| crystal | symmetry | case | method | remark | density of states N(E) averaged over approximately EF ± 0.4 eV [states/eV per atom] |
|---|---|---|---|---|---|
| YbRh2Si2 (ytterbium rhodium silicide) | I4/mmm | iron on the rhodium site, 1 out of 10 | SG4 | doubtful | 0.368 |